DFT results

According to PET-OMat-S (machine-learned potential), MnFe7B8 [Cm] has a formation energy of -0.39 eV/atom.